## 4-layer WS2 slab with the stacking sequence AbA BcB AbA BcB, stacking sequence read from the bottom up, capital letters denote anions
HSE06 on r²SCAN+rVV10 geometries results
remark: not checked against measurements
valence band maximum relative to the vacuum above (at Γ): -5.574 eV
share of the valence band maximum on layer 1 from the bottom: 11 %
share of the valence band maximum on layer 2 from the bottom: 42 %
share of the valence band maximum on layer 3 from the bottom: 37 %
share of the valence band maximum on layer 4 from the bottom: 10 %
conduction band minimum relative to the vacuum above (at K): -3.853 eV